Computed values

compound; case; functional; remark; result
the reaction SiH2N(CH3)2* → SiHN(CH3)2* + H* on Si/Ti-terminated C54-TiSi2(131) (axes a < b < c); -; optB88-vdW//rev-vdW-DF2; not checked against measurements; energy change of the surface reaction, each species adsorbed on its own 0.01 eV
Te at the Σ5 (210)[001] symmetric tilt grain boundary in fcc Cu; one solute atom per 0.86 nm²; r2SCAN; only its sign was checked against measurements; "Rice-Wang strengthening energy per solute atom (positive = strengthening, negative = embrittling), solute left at its as-cleaved site -2.38 eV; change in ideal work of separation per area, solute remaining where cleavage leaves it -0.44 J/m^2"
isolated Br⁰–Tl⁰ atom pair; lowest electronic state found, relative to the separate atoms; scalar-relativistic LDA; not checked against measurements; "interatomic potential at 0.8 Å 632.6 eV; interatomic potential at 0.9 Å 388.2 eV; interatomic potential at 1 Å 241.2 eV"
dissociation of adsorbed SiFI3 into adsorbed SiI3 and adsorbed F on the Ru/Si-terminated (110) surface of CsCl-type RuSi; -; harmonic transition-state theory on r²SCAN+rVV10//rev-vdW-DF2; "the same calculation in rev-vdW-DF2 missed its lab check on barriers; only an estimate, as no saddle converged; further bonds break past the saddle"; "log10 k_fwd (s⁻¹) at 200 °C 7.1; log10 k_fwd (s⁻¹) at 300 °C 8.2; log10 k_fwd (s⁻¹) at 400 °C 9.0; common logarithm of the rate constant of the back reaction in s⁻¹ per site, at 300 °C and unit coverages 0.3; base-10 logarithm of the reactive sticking coefficient at 300 °C 0.0"
gas-phase proton-transfer reaction Rh(CH2CHCH2)(CO)2 + HCl → RhCl(CO)2 + CH3CHCH2; -; ωB97X-D3(BJ); -; "entropy change of the reaction at 298 K and 1 bar 46.2 J/(mol K); ZPE contribution to the enthalpy of reaction 8.6 kJ mol⁻¹"
interstitial O in amorphous In-Ga-Zn-O with an In:Ga:Zn atomic ratio of 5:1:3; at a site where it rests at charge 0 as a peroxide ion, with O bonded to Zn at 1.97 Å, In at 2.35 Å, and O bonded to In at 2.11 Å, In at 2.16 Å; HSE06 (relaxed in HSE06); "a learned potential made the glass; not checked against measurements, and a related check on crystals missed; the RPA puts such levels lower in energy; one site in one model"; transition level ε(0/-2) measured down from the CBM 0.59 eV
gaseous tris(diethylamido)aluminium (Al(NEt2)3); "C atom (bonded to 3 H and C; one of 6 alike), isolated molecule"; r²SCAN+rVV10; -; "internuclear distance of the carbon-hydrogen bond 1.09 angstrom; r(C-C) 1.53 angstrom"
isolated Mo⁰–Pd⁰ atom pair; lowest electronic state found, relative to the separate atoms; scalar-relativistic CCSD(T); not checked against measurements; interatomic potential at 1.6 Å 9.816 eV